Calculated properties

[r²SCAN] hexagonal Cr2MoVN4(11-20) surface in P-6m2, 5.5 Å thick layer: average nearest-neighbor distance ⟨dNN⟩ = 1.911 Å, slab thickness between the outermost nuclei = 4.230 Å, minimum atomic pair distance r_min = 1.859 Å
[r²SCAN] BaAg2SnS2Se2 in C2: lattice parameter a = 10.85 Å, unit-cell parameter b = 7.396 Å, c = 7.005 Å
[PBEsol] monoclinic Rh3CuGa4 in C2/m, Ir_Rh (12-fold site), 1-in-12 replacement: substitutional energy = 0.51 eV
[PBEsol] SrAl2H2, (11-20) film, about 14 Å thick, with Cl for the outermost H: WF = 4.37 eV